Relaxed structures from a DFT study of these cases:
- dimethylbis(methylcyclopentadienyl)hafnium adsorbed on a full inhibitor layer of (dimethylamino)trimethylsilane (bound by SiMe3(NMe2) → SiC5H14N* + ½ H2; 1.9 per nm²) on bare Ru(0001)
- the reaction [C5H14NSi]* + Hf(MeCp)2Me2 → Me* + [C5H14NSi]Hf(MeCp)2Me* (Hf(MeCp)2Me2 = dimethylbis(methylcyclopentadienyl)hafnium) at a full inhibitor layer of (dimethylamino)trimethylsilane (bound by SiMe3(NMe2) → SiC5H14N* + ½ H2; 1.9 per nm²) on bare Ru(0001)
- the reaction Hf(MeCp)2Me2 → C14H19Hf* + H* (by C-H scission; Hf(MeCp)2Me2 = dimethylbis(methylcyclopentadienyl)hafnium) at a full inhibitor layer of (dimethylamino)trimethylsilane (bound by SiMe3(NMe2) → SiC5H14N* + ½ H2; 1.9 per nm²) on bare Ru(0001)
- dimethylbis(methylcyclopentadienyl)hafnium adsorbed on a full inhibitor layer of (dimethylamino)trimethylsilane (bound by SiMe3(NMe2) → SiC5H14N* + ½ H2; 1.9 per nm²), less one molecule per cell, on bare Ru(0001)
- the reaction Hf(MeCp)2Me2 → C14H19Hf* + H* (by C-H scission; Hf(MeCp)2Me2 = dimethylbis(methylcyclopentadienyl)hafnium) at a full inhibitor layer of (dimethylamino)trimethylsilane (bound by SiMe3(NMe2) → SiC5H14N* + ½ H2; 1.9 per nm²), less one molecule per cell, on bare Ru(0001)
- the reaction [C5H14NSi]* + Hf(MeCp)2Me2 → Me* + [C5H14NSi]Hf(MeCp)2Me* (Hf(MeCp)2Me2 = dimethylbis(methylcyclopentadienyl)hafnium) at a full inhibitor layer of (dimethylamino)trimethylsilane (bound by SiMe3(NMe2) → SiC5H14N* + ½ H2; 1.9 per nm²), less one molecule per cell, on bare Ru(0001)

They can include metastable forms and reference structures, such as a clean host or a free molecule. Learned potentials proposed many of the starting structures, and made any amorphous part.

A slab (C29H62HfN3Ru100Si3), relaxed in r2SCAN+rVV10 with the first 50 atoms held:
198
Lattice="13.485 0 0 -6.7425 11.6784 0 0 0 30" pbc="T T F"
Ru 0 1.557 6
Ru 2.697 1.557 6
Ru 5.394 1.557 6
Ru 8.091 1.557 6
Ru 10.788 1.557 6
Ru -1.349 3.893 6
Ru 1.348 3.893 6
Ru 4.045 3.893 6
Ru 6.742 3.893 6
Ru 9.439 3.893 6
Ru -2.697 6.229 6
Ru 0 6.229 6
Ru 2.697 6.229 6
Ru 5.394 6.229 6
Ru 8.091 6.229 6
Ru -4.046 8.564 6
Ru -1.349 8.564 6
Ru 1.348 8.564 6
Ru 4.045 8.564 6
Ru 6.742 8.564 6
Ru -5.394 10.9 6
Ru -2.697 10.9 6
Ru 0 10.9 6
Ru 2.697 10.9 6
Ru 5.394 10.9 6
Ru 1.348 0.779 8.126
Ru 4.045 0.779 8.126
Ru 6.742 0.779 8.126
Ru 9.439 0.779 8.126
Ru 12.136 0.779 8.126
Ru 0 3.114 8.126
Ru 2.697 3.114 8.126
Ru 5.394 3.114 8.126
Ru 8.091 3.114 8.126
Ru 10.788 3.114 8.126
Ru -1.349 5.45 8.126
Ru 1.348 5.45 8.126
Ru 4.045 5.45 8.126
Ru 6.742 5.45 8.126
Ru 9.439 5.45 8.126
Ru -2.697 7.786 8.126
Ru 0 7.786 8.126
Ru 2.697 7.786 8.126
Ru 5.394 7.786 8.126
Ru 8.091 7.786 8.126
Ru -4.046 10.121 8.126
Ru -1.349 10.121 8.126
Ru 1.348 10.121 8.126
Ru 4.045 10.121 8.126
Ru 6.742 10.121 8.126
Ru 0 1.558 10.239
Ru 5.396 1.57 10.245
Ru 8.102 1.563 10.243
Ru 10.784 1.553 10.247
Ru -1.344 3.892 10.244
Ru 1.345 3.898 10.242
Ru 4.044 3.893 10.24
Ru -2.695 6.234 10.247
Ru 0.009 6.233 10.24
Ru -1.344 8.554 10.231
Ru 4.041 8.564 10.246
Ru -5.395 10.921 10.226
Ru 0.011 10.887 10.248
Ru 2.691 1.563 10.251
Ru 6.739 3.903 10.255
Ru 9.432 3.896 10.254
Ru 2.695 6.225 10.257
Ru 5.402 6.232 10.267
Ru 8.071 6.234 10.272
Ru -4.057 8.561 10.265
Ru 1.343 8.569 10.262
Ru 6.74 8.565 10.261
Ru -2.692 10.889 10.251
Ru 2.685 10.895 10.268
Ru 5.392 10.901 10.255
Ru 4.063 0.793 12.289
Ru 6.736 0.793 12.298
Ru 9.469 0.796 12.299
Ru 12.095 0.765 12.285
Ru 0.042 3.1 12.291
Ru 2.693 3.126 12.296
Ru 5.363 3.123 12.278
Ru 8.08 3.083 12.289
Ru 10.771 3.122 12.323
Ru 4.01 5.441 12.292
Ru 9.48 5.435 12.287
Ru -1.355 5.452 12.324
Ru 1.358 5.454 12.303
Ru -2.667 7.829 12.285
Ru -0.007 7.759 12.293
Ru 2.705 7.763 12.291
Ru 5.364 7.803 12.307
Ru -4.06 10.131 12.302
Ru 4.059 10.124 12.289
Ru -1.331 10.158 12.329
Ru 6.744 10.151 12.318
Ru 1.347 0.772 12.372
Ru 6.713 5.421 12.415
Ru 8.118 7.763 12.37
Ru 1.371 10.084 12.405
C -2.648 4.716 14.028
C -1.142 11.501 14.027
C -5.372 11.186 14.119
H 6.381 0.674 14.168
H -0.75 2.314 14.244
H 7.27 10.441 14.289
H -4.424 10.556 14.257
H 4.671 0.294 14.408
H 10.784 3.672 14.415
H -1.715 5.184 14.427
H 10 5.272 14.482
C 8.476 7.649 14.5
H 4.946 7.958 14.617
H 7.215 3.252 14.713
H 0.815 3.011 14.791
H 4.956 3.93 14.85
N 6.585 5.269 14.754
H 4.486 5.636 14.78
H -4.049 7.177 14.75
N 1.29 10.019 14.768
H 1.128 7.908 14.902
H 2.777 8.535 14.941
H -4.937 8.671 14.893
H 3.221 10.842 14.868
H 8.669 0.36 14.953
H -1.177 7.938 14.974
H 12.316 0.047 15.073
H 3.278 1.996 15.133
C -0.138 2.606 15.139
H 8.497 4.41 15.102
C 5.218 4.937 15.199
C 7.447 4.179 15.258
H 0.54 5.505 15.256
C 1.753 8.715 15.285
Si -0.423 10.333 15.277
C 2.226 11.039 15.283
Si 7.093 6.879 15.425
C 5.568 7.958 15.527
H -0.764 3.443 15.556
H -2.444 8.994 15.564
C -1.376 8.767 15.659
H 5.862 9 15.687
Si 1.461 0.405 15.766
H 2.627 3.978 15.846
C 12.31 0.615 16.016
H 11.39 1.194 16.015
C 3.018 1.382 16.001
N 0.023 1.506 16.086
H 3.838 0.681 16.175
H 7.276 4.007 16.33
H 5.145 4.958 16.298
C 0.914 5.322 16.259
H 10.503 2.982 16.419
H 4.921 7.651 16.356
H 1.746 8.697 16.387
H 2.282 11.012 16.381
C 2.02 4.49 16.578
H -1.185 8.456 16.692
H 6.788 0.548 16.885
H 2.94 2.004 16.891
H 5.564 11.607 16.861
H 7.306 10.103 17.03
C -0.335 11.204 16.953
H -4.429 10.205 17.063
C -5.346 10.801 17.133
H -2.494 5.468 17.212
C 7.594 6.569 17.223
H 8.511 5.981 17.308
C 10.928 3.254 17.374
H -1.339 11.251 17.386
C 0.44 5.879 17.458
H -0.385 6.567 17.541
Hf -0.068 3.448 17.61
H 7.783 7.539 17.695
H 0.291 10.656 17.665
C -2.301 4.579 17.796
H 6.818 6.066 17.809
C 2.248 4.551 17.971
H -5.381 11.242 18.13
H 3.91 3.198 18.208
H 11.255 1.304 18.405
C 11.307 2.381 18.417
C 1.228 5.37 18.523
C 3.424 4.027 18.722
H 1.942 1.765 18.779
H 4.167 4.824 18.821
C 0.956 2.107 19.106
C -1.806 4.536 19.127
H 0.348 1.217 19.297
C -1.713 3.173 19.492
H -1.23 6.58 19.531
H 1.133 5.622 19.569
H 3.154 3.701 19.726
C -1.605 5.695 20.045
H 1.101 2.604 20.072
H -1.358 2.804 20.441
H -2.563 5.969 20.496
H -0.92 5.448 20.857

A slab (C24H48HfN2Ru100Si2), relaxed in r2SCAN+rVV10 with the first 50 atoms held:
177
Lattice="13.485 0 0 -6.7425 11.6784 0 0 0 27.5" pbc="T T F"
Ru 0 1.557 6
Ru 2.697 1.557 6
Ru 5.394 1.557 6
Ru 8.091 1.557 6
Ru 10.788 1.557 6
Ru -1.349 3.893 6
Ru 1.348 3.893 6
Ru 4.045 3.893 6
Ru 6.742 3.893 6
Ru 9.439 3.893 6
Ru -2.697 6.229 6
Ru 0 6.229 6
Ru 2.697 6.229 6
Ru 5.394 6.229 6
Ru 8.091 6.229 6
Ru -4.046 8.564 6
Ru -1.349 8.564 6
Ru 1.348 8.564 6
Ru 4.045 8.564 6
Ru 6.742 8.564 6
Ru -5.394 10.9 6
Ru -2.697 10.9 6
Ru 0 10.9 6
Ru 2.697 10.9 6
Ru 5.394 10.9 6
Ru 1.348 0.779 8.126
Ru 4.045 0.779 8.126
Ru 6.742 0.779 8.126
Ru 9.439 0.779 8.126
Ru 12.136 0.779 8.126
Ru 0 3.114 8.126
Ru 2.697 3.114 8.126
Ru 5.394 3.114 8.126
Ru 8.091 3.114 8.126
Ru 10.788 3.114 8.126
Ru -1.349 5.45 8.126
Ru 1.348 5.45 8.126
Ru 4.045 5.45 8.126
Ru 6.742 5.45 8.126
Ru 9.439 5.45 8.126
Ru -2.697 7.786 8.126
Ru 0 7.786 8.126
Ru 2.697 7.786 8.126
Ru 5.394 7.786 8.126
Ru 8.091 7.786 8.126
Ru -4.046 10.121 8.126
Ru -1.349 10.121 8.126
Ru 1.348 10.121 8.126
Ru 4.045 10.121 8.126
Ru 6.742 10.121 8.126
Ru 2.694 1.562 10.23
Ru 10.784 1.559 10.246
Ru 6.741 3.897 10.194
Ru 0.004 6.226 10.245
Ru 5.404 6.233 10.245
Ru -4.056 8.559 10.202
Ru -1.342 8.555 10.235
Ru 5.386 10.892 10.243
Ru 0.006 1.571 10.251
Ru 5.388 1.566 10.251
Ru 8.098 1.553 10.256
Ru -1.338 3.888 10.263
Ru 1.344 3.886 10.261
Ru 4.042 3.893 10.254
Ru 9.436 3.89 10.267
Ru -2.7 6.229 10.259
Ru 2.694 6.228 10.253
Ru 8.087 6.231 10.257
Ru 6.747 8.544 10.27
Ru 1.346 8.57 10.268
Ru 4.044 8.565 10.252
Ru -5.386 10.907 10.252
Ru -2.694 10.891 10.252
Ru 0.009 10.881 10.253
Ru 2.697 10.894 10.256
Ru 1.301 0.775 12.328
Ru 4.016 0.774 12.281
Ru 6.715 0.755 12.281
Ru 9.466 0.791 12.288
Ru 12.134 0.752 12.297
Ru 2.706 3.111 12.285
Ru 5.359 3.13 12.312
Ru 8.096 3.106 12.313
Ru 10.769 3.128 12.292
Ru 9.499 5.429 12.308
Ru -1.359 5.472 12.289
Ru 1.362 5.471 12.297
Ru 4.004 5.458 12.287
Ru -2.697 7.784 12.307
Ru 0.004 7.76 12.294
Ru 2.703 7.768 12.289
Ru 5.404 7.764 12.335
Ru -4.049 10.114 12.306
Ru 4.053 10.086 12.28
Ru 6.727 10.126 12.29
Ru -1.318 10.171 12.322
Ru 0.01 3.152 12.403
Ru 6.725 5.412 12.43
Ru 1.403 10.118 12.416
Ru 8.113 7.79 12.477
C 0.065 0.274 14.037
C 6.686 3.983 14.034
C -4.157 8.588 14.048
C -1.132 11.408 14.085
H 12.413 0.491 14.165
H 6.317 0.64 14.168
H 7.534 3.204 14.154
H 5.71 3.357 14.164
H -3.067 8.243 14.154
H -4.085 9.758 14.15
H 4.674 0.135 14.515
H 6.885 10.924 14.452
H 4.703 7.872 14.563
N 0.025 3.136 14.736
H 9.322 4.291 14.709
Hf 7.557 6.436 14.738
N 1.492 10.325 14.744
H 3.181 11.59 14.685
H 8.381 0.775 14.809
H -1.691 4.357 14.811
H 4.025 5.128 14.845
H -0.589 7.882 14.822
H 3.079 2.031 14.926
H 11.447 2.622 14.864
H 1.899 4.111 14.921
H 0.493 5.187 14.906
H 1.898 8.251 14.975
H 3.307 9.321 15.04
H 6.7 4.326 15.098
H -4.461 8.415 15.104
C 2.184 11.569 15.147
C -1.351 3.399 15.215
Si 0.64 1.523 15.299
C 0.873 4.224 15.269
H -2.955 6.565 15.283
C 5.399 7.565 15.341
C 2.262 9.214 15.34
Si -0.225 10.332 15.31
H 6.728 9.335 15.555
C 2.46 1.586 15.709
C 9.198 4.824 15.651
C -0.749 8.579 15.65
H 2.803 0.555 15.849
C 4.291 5.292 15.899
C 6.451 8.345 15.882
H -1.815 8.561 15.887
C 9.874 6.044 15.969
C 5.34 6.339 16.049
H 2.307 11.619 16.237
H -1.399 3.452 16.31
H 4.603 4.336 16.327
H 0.854 4.236 16.37
H 3.374 5.603 16.411
H 2.216 9.24 16.439
H -0.219 8.207 16.533
H 2.621 2.121 16.65
H 12.203 0.963 16.82
H 6.663 0.575 16.928
C -0.206 1.113 16.928
C 8.787 4.239 16.876
C 7.061 7.597 16.915
H 8.224 3.319 16.975
C 6.382 6.357 17.007
C -0.3 11.185 16.987
H 0.219 0.181 17.314
C 9.873 6.182 17.379
H -1.315 11.084 17.382
H 7.886 7.912 17.533
H -0.047 1.881 17.69
H 6.611 5.567 17.704
H -3.263 8.281 17.738
H 0.376 10.737 17.721
C 9.209 5.068 17.92
H -1.93 7.243 18.202
C -3.022 7.304 18.168
H 9.003 4.919 18.973
H -3.383 7.294 19.198

A slab (C24H48HfN2Ru100Si2), relaxed in r2SCAN+rVV10 with the first 50 atoms held:
177
Lattice="13.485 0 0 -6.7425 11.6784 0 0 0 27.5" pbc="T T F"
Ru 0 1.557 6
Ru 2.697 1.557 6
Ru 5.394 1.557 6
Ru 8.091 1.557 6
Ru 10.788 1.557 6
Ru -1.349 3.893 6
Ru 1.348 3.893 6
Ru 4.045 3.893 6
Ru 6.742 3.893 6
Ru 9.439 3.893 6
Ru -2.697 6.229 6
Ru 0 6.229 6
Ru 2.697 6.229 6
Ru 5.394 6.229 6
Ru 8.091 6.229 6
Ru -4.046 8.564 6
Ru -1.349 8.564 6
Ru 1.348 8.564 6
Ru 4.045 8.564 6
Ru 6.742 8.564 6
Ru -5.394 10.9 6
Ru -2.697 10.9 6
Ru 0 10.9 6
Ru 2.697 10.9 6
Ru 5.394 10.9 6
Ru 1.348 0.779 8.126
Ru 4.045 0.779 8.126
Ru 6.742 0.779 8.126
Ru 9.439 0.779 8.126
Ru 12.136 0.779 8.126
Ru 0 3.114 8.126
Ru 2.697 3.114 8.126
Ru 5.394 3.114 8.126
Ru 8.091 3.114 8.126
Ru 10.788 3.114 8.126
Ru -1.349 5.45 8.126
Ru 1.348 5.45 8.126
Ru 4.045 5.45 8.126
Ru 6.742 5.45 8.126
Ru 9.439 5.45 8.126
Ru -2.697 7.786 8.126
Ru 0 7.786 8.126
Ru 2.697 7.786 8.126
Ru 5.394 7.786 8.126
Ru 8.091 7.786 8.126
Ru -4.046 10.121 8.126
Ru -1.349 10.121 8.126
Ru 1.348 10.121 8.126
Ru 4.045 10.121 8.126
Ru 6.742 10.121 8.126
Ru 8.091 1.573 10.237
Ru 1.341 3.885 10.231
Ru 6.745 3.901 10.25
Ru -0.001 6.219 10.243
Ru 5.388 6.214 10.23
Ru 8.095 6.204 10.247
Ru -4.037 8.57 10.238
Ru -1.349 8.565 10.24
Ru 4.03 8.575 10.242
Ru 6.732 8.569 10.234
Ru -5.378 10.897 10.203
Ru -2.692 10.898 10.236
Ru 0.016 1.549 10.264
Ru 2.684 1.544 10.257
Ru 5.399 1.562 10.254
Ru 10.782 1.563 10.253
Ru -1.343 3.883 10.254
Ru 4.052 3.898 10.25
Ru 9.424 3.895 10.266
Ru -2.695 6.224 10.255
Ru 2.695 6.231 10.258
Ru 1.342 8.571 10.265
Ru 0.007 10.886 10.293
Ru 2.684 10.896 10.276
Ru 5.396 10.902 10.252
Ru 4.046 0.798 12.281
Ru 6.757 0.798 12.3
Ru 9.48 0.782 12.286
Ru 12.083 0.789 12.305
Ru 2.709 3.095 12.266
Ru 5.344 3.124 12.313
Ru 10.793 3.097 12.283
Ru 4.02 5.443 12.278
Ru -1.352 5.452 12.269
Ru 1.355 5.455 12.274
Ru -2.705 7.802 12.277
Ru -0.031 7.751 12.292
Ru 2.7 7.771 12.291
Ru 5.354 7.782 12.286
Ru 8.103 7.772 12.265
Ru -4.022 10.092 12.345
Ru 4.065 10.146 12.284
Ru 6.727 10.117 12.306
Ru 8.051 3.124 12.442
Ru 0.003 3.151 12.402
Ru 9.475 5.435 12.352
Ru 6.753 5.533 12.437
Ru -1.382 10.119 12.366
Ru 1.372 10.084 12.42
Ru 1.356 0.784 12.512
C -5.311 10.796 13.756
C 6.721 6.953 14.034
H 7.105 10.279 14.043
H 7.571 7.717 14.109
H 6.986 1.168 14.204
C 7.741 2.028 14.24
H 5.764 7.591 14.161
H -3.185 5.708 14.272
H -0.218 7.01 14.42
H 8.701 1.573 14.512
H 4.47 2.746 14.493
H 4.098 5.437 14.523
H 2.113 7.696 14.499
C -1.48 10.336 14.509
N 0.301 3.298 14.617
H 2.361 3.753 14.628
H 1.288 5.177 14.571
Si 0.695 1.504 14.661
H 3.425 8.876 14.798
N 1.491 9.717 14.798
H -4.88 10.736 14.764
H -1.461 11.403 14.763
H 11.733 0.812 14.898
Hf 7.16 4.502 14.907
H -2.451 9.96 14.862
H -1.724 3.127 15.048
H 9.89 3.159 15.045
C 1.415 4.159 14.992
H -1.118 4.786 15.043
H 2.946 11.235 14.985
C 9.625 5.362 15.076
H 6.758 6.66 15.116
H -4.086 8.125 15.092
C 2.404 8.593 15.073
H 7.395 2.403 15.244
C 4.868 3.446 15.231
C 4.659 4.845 15.248
C -0.887 3.754 15.326
C -0.47 7.534 15.36
Si -0.193 9.38 15.401
C 12.652 0.743 15.494
C 9.51 4.031 15.547
H -1.532 7.333 15.531
C 2.059 10.873 15.517
H 1.33 11.676 15.581
H 3.022 1.408 15.669
H 6.087 11.36 15.679
C 2 1.339 16.043
C 9.01 6.223 16.019
H 5.825 0.972 16.15
H 1.485 4.265 16.085
C -4.393 7.712 16.057
H 2.396 8.317 16.141
H 0.103 7.042 16.153
H 8.146 8.178 16.348
C 5.525 3.081 16.442
H -0.743 3.711 16.417
C 5.235 5.357 16.431
H 1.888 0.367 16.531
H 12.468 1.228 16.459
H 2.348 10.592 16.538
H 5.234 6.391 16.743
H 1.864 2.103 16.815
C 8.784 4.056 16.754
H -3.647 8.012 16.801
C 5.758 1.701 16.955
C 8.46 5.409 17.029
C 5.747 4.263 17.167
C -0.188 9.762 17.252
H 8.536 3.201 17.366
H -0.082 10.821 17.488
H 4.919 1.392 17.586
H 6.666 1.635 17.56
H -1.146 9.431 17.664
H 0.597 9.217 17.786
H 7.936 5.78 17.897
H 6.227 4.314 18.132

A slab (C24H48HfN2Ru100Si2), relaxed in r2SCAN+rVV10 with the first 50 atoms held:
177
Lattice="13.485 0 0 -6.7425 11.6784 0 0 0 27.5" pbc="T T F"
Ru 0 1.557 6
Ru 2.697 1.557 6
Ru 5.394 1.557 6
Ru 8.091 1.557 6
Ru 10.788 1.557 6
Ru -1.349 3.893 6
Ru 1.348 3.893 6
Ru 4.045 3.893 6
Ru 6.742 3.893 6
Ru 9.439 3.893 6
Ru -2.697 6.229 6
Ru 0 6.229 6
Ru 2.697 6.229 6
Ru 5.394 6.229 6
Ru 8.091 6.229 6
Ru -4.046 8.564 6
Ru -1.349 8.564 6
Ru 1.348 8.564 6
Ru 4.045 8.564 6
Ru 6.742 8.564 6
Ru -5.394 10.9 6
Ru -2.697 10.9 6
Ru 0 10.9 6
Ru 2.697 10.9 6
Ru 5.394 10.9 6
Ru 1.348 0.779 8.126
Ru 4.045 0.779 8.126
Ru 6.742 0.779 8.126
Ru 9.439 0.779 8.126
Ru 12.136 0.779 8.126
Ru 0 3.114 8.126
Ru 2.697 3.114 8.126
Ru 5.394 3.114 8.126
Ru 8.091 3.114 8.126
Ru 10.788 3.114 8.126
Ru -1.349 5.45 8.126
Ru 1.348 5.45 8.126
Ru 4.045 5.45 8.126
Ru 6.742 5.45 8.126
Ru 9.439 5.45 8.126
Ru -2.697 7.786 8.126
Ru 0 7.786 8.126
Ru 2.697 7.786 8.126
Ru 5.394 7.786 8.126
Ru 8.091 7.786 8.126
Ru -4.046 10.121 8.126
Ru -1.349 10.121 8.126
Ru 1.348 10.121 8.126
Ru 4.045 10.121 8.126
Ru 6.742 10.121 8.126
Ru 0.003 1.568 10.247
Ru 2.693 1.565 10.25
Ru -1.342 3.893 10.247
Ru 4.046 3.902 10.244
Ru 6.743 3.896 10.243
Ru 9.446 3.895 10.243
Ru 5.388 6.228 10.249
Ru 8.097 6.235 10.244
Ru -1.348 8.563 10.25
Ru -2.686 10.89 10.248
Ru 5.395 1.558 10.25
Ru 8.087 1.56 10.253
Ru 10.785 1.555 10.258
Ru 1.345 3.886 10.26
Ru -2.702 6.22 10.251
Ru -0.002 6.22 10.252
Ru 2.693 6.228 10.256
Ru -4.059 8.553 10.262
Ru 1.346 8.57 10.261
Ru 4.033 8.568 10.251
Ru 6.746 8.568 10.264
Ru -5.397 10.913 10.255
Ru 0.008 10.889 10.253
Ru 2.689 10.89 10.257
Ru 5.388 10.899 10.253
Ru 1.346 0.753 12.331
Ru 4.059 0.792 12.276
Ru 6.735 0.825 12.278
Ru 9.46 0.796 12.293
Ru 12.104 0.757 12.274
Ru 2.738 3.131 12.31
Ru 5.389 3.094 12.289
Ru 8.105 3.063 12.287
Ru 10.783 3.103 12.286
Ru 4.011 5.446 12.294
Ru 6.729 5.436 12.295
Ru -1.34 5.451 12.283
Ru 1.362 5.468 12.291
Ru -0.008 7.75 12.304
Ru 2.695 7.749 12.292
Ru -2.662 7.767 12.277
Ru 5.343 7.814 12.301
Ru -4.055 10.125 12.284
Ru -1.374 10.142 12.339
Ru 4.065 10.136 12.29
Ru 6.73 10.138 12.294
Ru -0.006 3.102 12.404
Ru 9.449 5.45 12.415
Ru 8.085 7.803 12.404
Ru 1.352 10.13 12.397
C 1.314 0.298 14.42
C 8.498 5.051 14.403
H 5.114 7.79 14.373
C -1.67 10.418 14.442
C 7.109 5.568 14.477
C 9.395 6.212 14.499
H 3.052 3.51 14.572
C 7.168 7.025 14.576
H 0.208 7.323 14.565
C 8.555 7.419 14.614
H 9.26 0.343 14.668
N -0.08 2.993 14.709
H 11.288 3.071 14.685
H 8.76 4.04 14.714
H 6.232 4.982 14.719
N 1.36 10.245 14.7
H -6.272 11.33 14.713
H -1.803 11.475 14.721
H 7.512 0.604 14.85
H 11.961 1.436 14.842
H -2.568 9.883 14.793
H -4.507 11.47 14.755
H 0.991 4.811 14.929
H -0.769 4.976 14.892
H -3.076 6.173 14.862
H 2.382 8.393 14.893
H 3.42 9.83 14.883
C 6.004 7.84 15.048
H -4.582 8.361 15.013
C 1.601 11.632 15.141
C -1.39 2.479 15.15
H 6.271 8.887 15.183
C 2.465 9.426 15.242
Si 1.229 1.89 15.35
C 0.056 4.355 15.262
C 2.824 2.858 15.432
C -0.231 7.831 15.441
Si -0.247 9.695 15.365
H 3.667 2.169 15.532
H -1.257 7.466 15.536
H 6.738 3.048 16.014
H 5.611 7.444 15.994
H 8.477 0 16.23
H 11.99 2.554 16.242
H 2.809 3.509 16.314
H 0.331 7.484 16.315
H 2.468 9.444 16.342
H 0.016 4.347 16.362
H 9.319 2.314 16.737
H -2.711 4.771 16.739
Hf 8.1 5.816 16.702
C 6.863 3.647 16.909
H 5.081 4.987 16.854
C 0.79 1.524 17.147
H -2.735 6.498 17.075
H -0.06 0.845 17.242
C -0.316 10.269 17.161
C 5.991 4.678 17.348
C 10.241 5.55 17.294
H 8.548 8.538 17.314
H -0.456 11.349 17.251
H 1.651 1.026 17.603
H -1.183 9.792 17.627
H 0.583 2.418 17.741
H 0.561 9.987 17.75
C 9.046 2.55 17.769
C 7.933 3.542 17.827
C 7.921 7.768 17.778
H 6.915 8.188 17.873
H 8.746 1.614 18.25
H 9.935 2.918 18.28
H 10.384 5.351 18.36
C 6.519 5.211 18.545
C 7.72 4.524 18.829
H 8.295 7.623 18.799
H 6.099 6.018 19.124
H 8.381 4.72 19.66

A slab (C24H48HfN2Ru100Si2), relaxed in r2SCAN+rVV10 with the first 50 atoms held:
177
Lattice="13.485 0 0 -6.7425 11.6784 0 0 0 27.5" pbc="T T F"
Ru 0 1.557 6
Ru 2.697 1.557 6
Ru 5.394 1.557 6
Ru 8.091 1.557 6
Ru 10.788 1.557 6
Ru -1.349 3.893 6
Ru 1.348 3.893 6
Ru 4.045 3.893 6
Ru 6.742 3.893 6
Ru 9.439 3.893 6
Ru -2.697 6.229 6
Ru 0 6.229 6
Ru 2.697 6.229 6
Ru 5.394 6.229 6
Ru 8.091 6.229 6
Ru -4.046 8.564 6
Ru -1.349 8.564 6
Ru 1.348 8.564 6
Ru 4.045 8.564 6
Ru 6.742 8.564 6
Ru -5.394 10.9 6
Ru -2.697 10.9 6
Ru 0 10.9 6
Ru 2.697 10.9 6
Ru 5.394 10.9 6
Ru 1.348 0.779 8.126
Ru 4.045 0.779 8.126
Ru 6.742 0.779 8.126
Ru 9.439 0.779 8.126
Ru 12.136 0.779 8.126
Ru 0 3.114 8.126
Ru 2.697 3.114 8.126
Ru 5.394 3.114 8.126
Ru 8.091 3.114 8.126
Ru 10.788 3.114 8.126
Ru -1.349 5.45 8.126
Ru 1.348 5.45 8.126
Ru 4.045 5.45 8.126
Ru 6.742 5.45 8.126
Ru 9.439 5.45 8.126
Ru -2.697 7.786 8.126
Ru 0 7.786 8.126
Ru 2.697 7.786 8.126
Ru 5.394 7.786 8.126
Ru 8.091 7.786 8.126
Ru -4.046 10.121 8.126
Ru -1.349 10.121 8.126
Ru 1.348 10.121 8.126
Ru 4.045 10.121 8.126
Ru 6.742 10.121 8.126
Ru 5.408 1.569 10.246
Ru 10.783 1.563 10.25
Ru 1.342 3.885 10.238
Ru 6.74 3.893 10.243
Ru 0.001 6.219 10.246
Ru 5.376 6.216 10.227
Ru 8.107 6.204 10.233
Ru -4.038 8.577 10.233
Ru 4.032 8.574 10.244
Ru 6.733 8.57 10.234
Ru -5.374 10.901 10.204
Ru -2.69 10.896 10.232
Ru 0.018 1.55 10.265
Ru 2.682 1.549 10.261
Ru 8.088 1.568 10.254
Ru -1.344 3.887 10.254
Ru 4.057 3.897 10.257
Ru 9.415 3.898 10.288
Ru -2.7 6.219 10.252
Ru 2.692 6.228 10.262
Ru -1.346 8.566 10.253
Ru 1.341 8.567 10.264
Ru 0.007 10.883 10.288
Ru 2.689 10.896 10.273
Ru 5.398 10.904 10.253
Ru 8.083 7.781 12.246
Ru 4.063 0.807 12.277
Ru 6.741 0.783 12.29
Ru 9.466 0.774 12.28
Ru 12.084 0.792 12.304
Ru 2.729 3.102 12.282
Ru 5.359 3.091 12.324
Ru 10.8 3.094 12.282
Ru 1.358 5.448 12.282
Ru 4.022 5.433 12.291
Ru -1.337 5.455 12.263
Ru -0.021 7.748 12.301
Ru -2.71 7.813 12.282
Ru 2.702 7.762 12.291
Ru 5.357 7.79 12.286
Ru -4.021 10.104 12.337
Ru 4.072 10.144 12.279
Ru 6.734 10.121 12.306
Ru -0.006 3.153 12.407
Ru 9.469 5.453 12.382
Ru 6.717 5.554 12.377
Ru -1.367 10.126 12.371
Ru 1.389 10.097 12.413
Ru 1.352 0.793 12.509
Ru 8.08 3.096 12.479
C -5.296 10.813 13.753
C 6.786 6.919 14.034
H 7.139 10.271 14.046
H 7.654 7.675 14.102
H 10.465 5.123 14.245
H 5.853 7.548 14.226
H -0.288 7.047 14.428
C 8.171 2.341 14.524
H 2.269 7.742 14.467
H -2.979 7.823 14.5
C -1.282 10.426 14.504
H 7.548 1.442 14.573
N 0.19 3.269 14.63
H 1.178 5.147 14.625
Si 0.619 1.482 14.654
H 9.214 2.044 14.688
H 2.25 3.727 14.707
Hf 6.967 4.452 14.694
H 3.57 8.952 14.723
H -1.08 11.492 14.69
H 11.649 0.793 14.814
H 4.327 2.744 14.831
H 3.969 5.419 14.832
C 9.774 5.738 14.843
N 1.62 9.758 14.761
H -4.856 10.777 14.755
H -2.283 10.245 14.916
H 3.05 11.306 14.873
H 11.594 3.165 14.98
C 1.294 4.131 15.048
C 2.559 8.655 15.022
H -1.173 4.778 15.146
H 6.945 6.584 15.095
C -3.569 7.109 15.083
C -1.015 3.712 15.335
C 12.557 0.698 15.424
C -0.272 7.564 15.407
Si -0.042 9.412 15.409
C 2.192 10.935 15.444
H 8.196 0.047 15.522
H 7.946 2.808 15.521
C 4.82 3.45 15.488
C 4.629 4.86 15.49
H 5.976 11.308 15.585
H 2.914 1.313 15.733
C 8.952 5.193 15.909
H -1.231 7.33 15.876
H 0.513 7.091 16.003
C 1.878 1.298 16.073
H 1.33 4.229 16.143
H 2.582 8.385 16.09
H 5.911 1.007 16.226
H 9.152 4.2 16.307
C -4.276 7.464 16.257
H 12.354 1.16 16.397
H -0.91 3.567 16.42
H -5.346 9.325 16.388
C 5.709 3.118 16.54
C 5.436 5.398 16.514
H 2.524 10.673 16.457
H 1.707 0.341 16.573
H -3.604 9.484 16.569
H 1.757 2.079 16.83
C 8.675 6.295 16.784
H 5.523 6.443 16.774
C -4.455 8.841 16.806
C 6.041 1.746 17.016
C 6.118 4.329 17.144
C -0.013 9.813 17.253
H 7.064 1.675 17.393
H 0.125 10.87 17.479
H 8.135 6.236 17.721
H -0.975 9.509 17.679
H 5.37 1.461 17.832
H 0.762 9.25 17.782
H -4.577 8.823 17.891
H 6.806 4.409 17.972
